{"compound": "CaAu2GaGe", "space_group": "P4/nmm", "method": "PBEsol", "average DOS within approximately ±0.2 eV of the Fermi level [states/eV per atom]": 0.401}
{"compound": "Hf2ZrC2N", "space_group": "No. 156", "system": "(11-20) surface, 6.5 Å film", "method": "HSE06", "average DOS within approximately ±0.2 eV of the Fermi level [states/eV per atom]": 0.401}
{"compound": "Ca2Pd2Bi", "space_group": "C2/c", "system": "(010) surface, 5.6 Å film", "method": "vdW-DF", "remark": "doubtful", "average DOS within approximately ±0.2 eV of the Fermi level [states/eV per atom]": 0.384}
{"compound": "IrIn2", "space_group": "I4/mcm", "system": "(101) surface, 8.5 Å film", "method": "PBEsol", "average DOS within approximately ±0.2 eV of the Fermi level [states/eV per atom]": 0.616}
{"compound": "intermetallic Ag3Cu", "space_group": "No. 166", "system": "(11-20) surface, 12.7 Å film", "method": "PBEsol", "average DOS within approximately ±0.2 eV of the Fermi level [states/eV per atom]": 0.297}
{"compound": "SrZn2GeSi", "space_group": "No. 107", "system": "(100) surface, 8.7 Å film", "method": "PBEsol", "remark": "doubtful", "average DOS within approximately ±0.2 eV of the Fermi level [states/eV per atom]": 0.324}
{"compound": "intermetallic Fe4Rh5Zn", "space_group": "No. 123", "system": "(110) surface, 6.3 Å film", "method": "HSEsol", "average DOS within approximately ±0.2 eV of the Fermi level [states/eV per atom]": 0.308, "electron spin polarization in an energy window around EF [%]": -47.18, "maximum site-projected spin moment [μB]": 3.694}
{"compound": "Ta2Nb3Ru", "space_group": "Cmmm", "system": "(010) surface, 13.6 Å film", "method": "PBEsol", "average DOS within approximately ±0.2 eV of the Fermi level [states/eV per atom]": 0.839}